Calculated properties

Q: What does DFT-PBEsol give for Ag2CaBaTe2F2 (space group P4mm)?
A: The heat of formation is -1.90 eV per atom.